[PBEsol] KYGe₄ (P-3m1): atomic volume = 24.2 Å³/atom
[r²SCAN, of the electrons alone, at long wavelengths] LiBeF3 (R3c): Δn = 0.015, index of refraction (n) = 1.289; vs lab value: LiBeF3 (phase not stated): refractive index 1.35
[r²SCAN+rVV10] KLiBeF₄ (P6₃): net spin moment = 0.00 μ_B/atom
[r²SCAN+rVV10] hexagonal GeSb₂Te₄ (R-3m): net spin moment = 0.00 μ_B/atom